Simulation summary

| compound | system | method | remark | equivalent sphere diameter below which it is more stable than the wurtzite (P63mc) phase (at that phase's density) [nm] |
|---|---|---|---|---|
| a Wulff-shaped particle of rock salt (Fm-3m) ZnO | with water at a chemical potential of -1.0 eV from a free molecule's energy at 0 K, from bulk and surface energies alone | r2SCAN on r2SCAN+rVV10 geometries | the same calculation in r2SCAN+rVV10 missed its lab check; rough under about 2 nm | 0.50 |